{"compound": "rocksalt AsPu", "method": "r²SCAN", "crystal density [g/cc]": 10.00, "decomposition energy ΔE_d (compound minus competing phases) [meV/atom]": -177, "cohesive energy per atom [eV/atom]": 4.47, "electronic density of states at the Fermi level N(E_F) [per eV per atom]": 0.16, "lab value": "density = 10.39 g/cm³ (NaCl type, X-ray density, X-ray diffraction)"}
{"compound": "Ni3Pd2Sb6", "space_group": "P-3m1", "method": "r²SCAN", "crystal density [g/cc]": 8.69, "cohesive energy per atom [eV/atom]": 3.68, "electronic density of states at the Fermi level N(E_F) [per eV per atom]": 0.424}
{"compound": "CLuRe2Si", "space_group": "Cmcm", "method": "r²SCAN", "crystal density [g/cc]": 12.86, "decomposition energy ΔE_d (compound minus competing phases) [meV/atom]": 17, "cohesive energy per atom [eV/atom]": 6.82, "electronic density of states at the Fermi level N(E_F) [per eV per atom]": 0.41}
{"compound": "CsPd3Sb3Sr", "space_group": "C2/m", "method": "r²SCAN", "crystal density [g/cc]": 6.95, "decomposition energy ΔE_d (compound minus competing phases) [meV/atom]": 37, "cohesive energy per atom [eV/atom]": 3.51, "electronic density of states at the Fermi level N(E_F) [per eV per atom]": 0.52}
{"compound": "BaSiO3", "space_group": "R-3m", "method": "r²SCAN", "crystal density [g/cc]": 5.98, "decomposition energy ΔE_d (compound minus competing phases) [meV/atom]": 256, "cohesive energy per atom [eV/atom]": 6.03, "lab value": "BaSiO3 (orthorhombic, P212121): density = 4.399 g/cm³ (298 K)"}
{"compound": "BaCs2Nb2O7", "space_group": "C2/m", "method": "r²SCAN", "crystal density [g/cc]": 5.81, "decomposition energy ΔE_d (compound minus competing phases) [meV/atom]": -6, "cohesive energy per atom [eV/atom]": 5.85}
{"compound": "Cs3Cu4Se4", "space_group": "C2/m", "method": "GGA-PBE", "crystal density [g/cc]": 5.03, "decomposition energy ΔE_d (compound minus competing phases) [meV/atom]": 0, "cohesive energy per atom [eV/atom]": 3.05, "electronic density of states at the Fermi level N(E_F) [per eV per atom]": 0.21}
{"compound": "Pt2SbSn", "space_group": "P-6m2", "method": "r²SCAN", "crystal density [g/cc]": 12.74, "decomposition energy ΔE_d (compound minus competing phases) [meV/atom]": -1, "cohesive energy per atom [eV/atom]": 4.82, "electronic density of states at the Fermi level N(E_F) [per eV per atom]": 0.36}
{"compound": "Ni2HfGa", "space_group": "Fm-3m", "method": "r²SCAN", "crystal density [g/cc]": 11.11, "cohesive energy per atom [eV/atom]": 5.18, "electronic density of states at the Fermi level N(E_F) [per eV per atom]": 0.68}
{"compound": "As2O5", "space_group": "C2/c", "method": "r²SCAN", "crystal density [g/cc]": 4.79, "decomposition energy ΔE_d (compound minus competing phases) [meV/atom]": 80, "cohesive energy per atom [eV/atom]": 3.98, "lab value": "As2O5 (P212121): cohesive energy = 4.0329 eV per atom (0 K); As2O5 (phase not stated): density = 4.32 g/cm³ (amorphous powder)"}
{"compound": "MoTcZr2", "space_group": "Fm-3m", "method": "r2SCAN+rVV10", "crystal density [g/cc]": 8.75, "cohesive energy per atom [eV/atom]": 6.28, "electronic density of states at the Fermi level N(E_F) [per eV per atom]": 1.232}
{"compound": "Mg(OH)2", "space_group": "R-3m", "method": "r2SCAN+rVV10", "crystal density [g/cc]": 2.36, "decomposition energy ΔE_d (compound minus competing phases) [meV/atom]": 15, "cohesive energy per atom [eV/atom]": 4.33, "lab value": "Mg(OH)2 (P-3m1): cohesive energy = 2007 kJ/mol (standard enthalpy of atomisation); Mg(OH)2 (brucite, P-3m1): density = 2.39 g/cm³"}
{"compound": "AuI4O12Rb", "space_group": "C2", "method": "r²SCAN", "crystal density [g/cc]": 5.42, "cohesive energy per atom [eV/atom]": 2.86}
{"compound": "AlInO3", "space_group": "R3m", "method": "r²SCAN", "crystal density [g/cc]": 5.80, "decomposition energy ΔE_d (compound minus competing phases) [meV/atom]": 44, "cohesive energy per atom [eV/atom]": 5.44}
{"compound": "Hg3Se2Cl2", "space_group": "I213", "method": "r²SCAN", "crystal density [g/cc]": 7.12, "cohesive energy per atom [eV/atom]": 1.86, "lab value": "density = 7.65 g/cm³ (cubic, X-ray density)"}
{"compound": "BGa3Tc2Zr3", "space_group": "P63/mcm", "method": "r²SCAN", "crystal density [g/cc]": 8.03, "decomposition energy ΔE_d (compound minus competing phases) [meV/atom]": 29, "cohesive energy per atom [eV/atom]": 5.54, "electronic density of states at the Fermi level N(E_F) [per eV per atom]": 0.40}
{"compound": "BaCu5Se4", "space_group": "I-4", "method": "r²SCAN", "crystal density [g/cc]": 6.54, "decomposition energy ΔE_d (compound minus competing phases) [meV/atom]": 16, "cohesive energy per atom [eV/atom]": 3.77, "electronic density of states at the Fermi level N(E_F) [per eV per atom]": 0.39}
{"compound": "As2BeMn3Zr3", "space_group": "P-62m", "method": "r²SCAN", "crystal density [g/cc]": 6.84, "cohesive energy per atom [eV/atom]": 4.78, "electronic density of states at the Fermi level N(E_F) [per eV per atom]": 0.257}
{"compound": "BCl4K", "space_group": "I-42m", "method": "r2SCAN+rVV10", "crystal density [g/cc]": 2.03, "decomposition energy ΔE_d (compound minus competing phases) [meV/atom]": -47, "cohesive energy per atom [eV/atom]": 3.67}
{"compound": "Cd2O6PbTi", "space_group": "R3", "method": "r2SCAN+rVV10", "crystal density [g/cc]": 7.51, "decomposition energy ΔE_d (compound minus competing phases) [meV/atom]": 32, "cohesive energy per atom [eV/atom]": 4.63}
{"compound": "BaSeS", "space_group": "C2/m", "method": "r2SCAN+rVV10", "crystal density [g/cc]": 4.63, "decomposition energy ΔE_d (compound minus competing phases) [meV/atom]": 49, "cohesive energy per atom [eV/atom]": 4.30}
{"compound": "schafarzikite-type MgO4Sb2", "method": "r²SCAN", "crystal density [g/cc]": 5.11, "decomposition energy ΔE_d (compound minus competing phases) [meV/atom]": -53, "cohesive energy per atom [eV/atom]": 4.51, "lab value": "density = 5.09 g/cm³"}
{"compound": "CdHf2", "space_group": "I4/mmm", "method": "r2SCAN+rVV10", "crystal density [g/cc]": 12.21, "decomposition energy ΔE_d (compound minus competing phases) [meV/atom]": -32, "cohesive energy per atom [eV/atom]": 5.00, "electronic density of states at the Fermi level N(E_F) [per eV per atom]": 0.55}
{"compound": "Al6Mo", "space_group": "Cmcm", "method": "r²SCAN", "crystal density [g/cc]": 3.68, "decomposition energy ΔE_d (compound minus competing phases) [meV/atom]": 120, "cohesive energy per atom [eV/atom]": 3.99, "electronic density of states at the Fermi level N(E_F) [per eV per atom]": 0.37}